DFT results

1. NiSi(010) (clean surface, Pnma indexing, b = shortest axis), surface Ni atom (bonded to 4 Si, and to N and Ta of the adsorbate; 0.4 Å above the adsorbate-free surface's top heavy atom) beside reacted Ta(NMe2)5 (split into C8H24N4Ta (on Ni and Si) and C2H6N (on Ni and Si)), coverage 0.44 × 10¹⁴ cm⁻²: PBEsol ΔSCF on r2SCAN+rVV10 geometries (remark: its lab check passed, but had no case like this; the thin slab distorts; the surface is metastable, as it has a lower form; other products may be lower) nickel 2p3/2 core-electron binding energy shift (ΔCEBE) from the same level in the substrate -0.53 eV